Sc₂AuAl in #123 by HSE06 => ΔEf -0.66 eV per atom
Sb4S3Se3, sheet, +1% biaxial strain in its plane by HSE06@PBE => theoretical band-gap energy 1.59 eV
Fe₂PtNi₅ in #65, +0.5% biaxial strain in the (001) plane by WC => density of states N(E) averaged over approximately EF ± 0.2 eV 0.730 states/eV per atom, spin polarisation near the Fermi level -58.03 %, largest local magnetic moment (spin contribution) 2.900 μ_B
La2SbSe in Fd-3m, +2.4% biaxial strain in the (001) plane, other dimensions held by PET-MAD-S 1.6 (machine-learned potential) => E_strain 16.92 meV/atom, average in-plane stress (σxx + σyy)/2 (tensile > 0) 3.381 GPa
Sn4Si3 in R3m by MS-B86bl => density of states N(E) averaged over approximately EF ± 0.4 eV 0.113 states/eV per atom
La₂FeIr₄Ge₃ in #115 by HSE06 (remark: not the ground state) => density of states N(E) averaged over approximately EF ± 0.2 eV 0.447 states/eV per atom, spin polarisation near the Fermi level -17.62 %, largest local magnetic moment (spin contribution) 3.346 μ_B
Rb4BeAsP in R3m by HSE06 => ΔEf -0.42 eV per atom
P in #221 by optB88-vdW (remark: doubtful) => VRH shear modulus G 39.53 GPa, polycrystalline Young's modulus (Hill) 105.5 GPa, isotropic Poisson ratio (VRH) 0.334 [lab value: P (white, I-43m): shear modulus 1.77 GPa, Young's modulus 4.61 GPa, Poisson's ratio 0.335]